First-principles data

Crystal	Space group	Functional	net spin moment [μ_B/atom]
cubic Ag₃GeO₄	P-43n	r2SCAN meta-GGA	0.12